Calculated properties

According to r2SCAN on HSE06 geometries, Fe on Ga's site next to S on O's site in β-Ga2O3 (C2/m) (charge +2, spin 5/2, on the O site with 3 Ga at a mean 1.91 Å and the Ga site with 6 O at a mean 2.00 Å, about C1 symmetry, nucleus: O with 3 Ga at 1.88 to 2.11 Å and 1 Fe at 1.95 Å, 1.95 Å from the atom with the most spin) has an eQV_zz/h at the ¹⁷O nucleus of -2.35 MHz and a spin-up minus spin-down electron count in the atom's Voronoi cell of 0.154 electrons.

At the r2SCAN on HSE06 geometries level, Cu on Hf's site in HfSiO4 (I41/amd) (charge -2, spin 1/2, about C2v symmetry, nucleus: O with 1 Si at 1.63 Å and 2 Hf at 2.10 to 2.31 Å, 4.52 Å from the atom with the most spin, mean of 2 alike) shows an eQV_zz/h at the ¹⁷O nucleus of -2.79 MHz and a spin-up minus spin-down electron count in the atom's Voronoi cell of 0.005 electrons.

At the r2SCAN on HSE06 geometries level, a defect pair of substitutional C on the O site and substitutional Cl on the O site in baddeleyite (ZrO2) (charge -2, spin 1/2, on the O site with 4 Zr at a mean 2.21 Å and the O site with 3 Zr at a mean 2.09 Å, about C1 symmetry, nucleus: O with 4 Zr at 2.15 to 2.28 Å, 3.75 Å from the atom with the most spin) (remark: the sign means little, as η is near 1) shows an eQV_zz/h at the ¹⁷O nucleus of -0.38 MHz.

According to DD-PBE0 on HSE06 geometries, substitutional Ru on the Ti site in rutile TiO2 (charge 0, spin 1, about D2h symmetry, nucleus: O with 3 Ti at 1.91 to 1.99 Å, 5.39 Å from the atom with the most spin, mean of 4 alike) (remark: the sign means little, as η is near 1) has an eQV_zz/h at the ¹⁷O nucleus of 1.47 MHz.

According to r2SCAN on HSE06 geometries, a defect pair of substitutional Zr on the Hf site and an O vacancy in monoclinic HfO2 (P2_1/c) (charge +1, spin 1/2, on the O site with 3 Hf at a mean 2.08 Å, about C1 symmetry, nucleus: O with 3 Hf at 2.04 to 2.17 Å, 3.73 Å from the atom with the most spin) has an eQV_zz/h at the ¹⁷O nucleus of 1.03 MHz and a spin-up minus spin-down electron count in the atom's Voronoi cell of 0.035 electrons.

At the r2SCAN on HSE06 geometries level, a defect pair of substitutional N on the O site and an Al vacancy in theta-Al2O3 (C2/m) (charge +3, spin 1/2, on the Al site with 4 O at a mean 1.77 Å and the O site with 3 Al at a mean 1.83 Å, about Cs symmetry, nucleus: O with 1 N at 1.34 Å and 3 Al at 2.15 to 2.17 Å, 1.34 Å from the atom with the most spin) shows an eQV_zz/h at the ¹⁷O nucleus of -14.7 MHz and a spin-up minus spin-down electron count in the atom's Voronoi cell of 0.130 electrons.

At the r2SCAN on HSE06 geometries level, substitutional Pd on the Sn site in tetragonal rutile SnO2 (charge -1, spin 1/2, about C2h symmetry, nucleus: O with 1 Pd at 2.03 Å and 2 Sn at 2.05 Å, 2.03 Å from the atom with the most spin, mean of 2 alike) shows an eQV_zz/h at the ¹⁷O nucleus of 7.94 MHz and a spin-up minus spin-down electron count in the atom's Voronoi cell of 0.009 electrons.

According to r2SCAN on HSE06 geometries, Mn on La's site in hexagonal La2O3 (P-3m1) (charge -1, spin 5/2, about C3v symmetry, nucleus: O with 1 Mn at 2.15 Å and 3 La at 2.33 Å, 2.15 Å from the atom with the most spin) has an eQV_zz/h at the ¹⁷O nucleus of -1.81 MHz and a spin-up minus spin-down electron count in the atom's Voronoi cell of 0.082 electrons.